ordered Ir₂Te₁.₂₅S₁.₇₅ (space group P1, triclinic), -2.4% equibiaxial strain in (001) by HSE06 -> lowest photon energy hν with α ≥ 10 μm⁻¹ 1.382 eV, R at 589 nm 47.09 %, n at 589 nm 4.855, extinction coefficient κ (λ = 589 nm) 1.556, n at 193 nm 2.058, extinction coefficient κ (λ = 193 nm) 2.192
ordered Hf₀.₂₅Zr₀.₂₅Ti₀.₅Te₂ (space group P2/m, monoclinic), uniaxial [100] strain of -2.25% by rev-vdW-DF2 -> electronic density of states near the Fermi level (within about 0.4 eV) 0.444 states/eV per atom, strain energy 3.532 meV per atom, axial stress under uniaxial loading (tensile positive) -1.724 GPa
HfSSe (space group P2, monoclinic) by rev-vdW-DF2 (remark: doubtful: it relaxed to a cell whose proportions differ from the given one's by over 8%) -> GH 9.43 GPa, aggregate Young's modulus Y (VRH) 24.54 GPa, Poisson's ratio (Voigt–Reuss–Hill average) 0.301
CrWRh10 (space group Cm) by PET-OMat-S (machine-learned potential) -> softest optical mode frequency at q = 0 (negative if unstable) 86.54 cm^-1
Cr₂C (space group I4/mcm, tetragonal) by MACE-MPA-0 (machine-learned potential) -> atomic volume 9 Å³/atom
RbMgAs (space group P4/nmm, tetragonal) by PBEsol -> softest optical mode frequency at q = 0 (negative if unstable) 70.60 cm^-1
ordered In₀.₂₅Ga₀.₇₅P₀.₇₅Sb₀.₂₅ (space group P3m1, trigonal) by LDA -> atomic volume 23 Å³/atom
Ru₇Ga₃ (space group C2/m, monoclinic) by MACE-MPA-0 (machine-learned potential) -> atomic volume 14 Å³/atom